First-principles data

crystal & system & functional & remark & quadrupole coupling constant C_Q of ¹¹⁵In [MHz] \\
\hline
amorphous In-Ga oxide (In:Ga = 1:2) & In atom (bonded to 5 O and 1 H; to 6 O without the defect; 1.99 Å from the defect) at an O vacancy holding one H (charge -1; as H on metal; the missing O was bonded to 3 In and 1 Ga; nearest metals Ga at 1.8 Å, In at 2.2 Å, In at 2.4 Å, In at 2.7 Å and Ga at 2.8 Å) & HSE06 on r²SCAN geometries & such values missed their lab check, which had only other elements; a learned potential made the glass; metals trap two of the electrons, and in HSE06 such forms are almost never as stable as charge +1; includes a lasting rearrangement of the glass & 199 \\
amorphous In-Ga oxide (In:Ga = 2:1) & In atom (bonded to 5 O and 1 H; to 6 O without the defect; 2.30 Å from the defect) at an O vacancy holding two H (charge +2; as one H on metal and a hydroxyl; the missing O was bonded to 2 In and 2 Ga; nearest metals Ga at 1.9 Å, In at 2.2 Å, In at 2.3 Å, Ga at 3.3 Å and Ga at 3.5 Å) & HSE06 on r²SCAN geometries & such values missed their lab check, which had only other elements; a learned potential made the glass & 383 \\
a-InGaZnO (In:Ga:Zn = 3:1:1) & In atom (bonded to 6 O; 3.95 Å from the defect) at an O vacancy (charge 0; the missing O was bonded to 2 In and 1 Ga; nearest metals In at 1.4 Å, Ga at 1.8 Å, In at 2.9 Å, In at 3.3 Å and Zn at 3.5 Å) & HSE06 on r²SCAN geometries & such values missed their lab check, which had only other elements; a learned potential made the glass; includes a lasting rearrangement of the glass & 144 \\
amorphous ternary oxide containing indium and zinc in a mole ratio of 1 to 2 & In atom (bonded to 5 O and 1 H; to 6 O without the defect; 1.96 Å from the defect) at an O vacancy holding one H (charge -1; as H on metal; the missing O was bonded to 2 In and 2 Zn; nearest metals Zn at 1.9 Å, In at 2.1 Å, In at 2.3 Å, Zn at 2.7 Å and Zn at 3.2 Å) & LAK on r²SCAN geometries & such values missed their lab check, which had only other elements; a learned potential made the glass; it may ionize in a larger cell; metals trap two of the electrons, and in HSE06 such forms are almost never as stable as charge +1 & -108 \\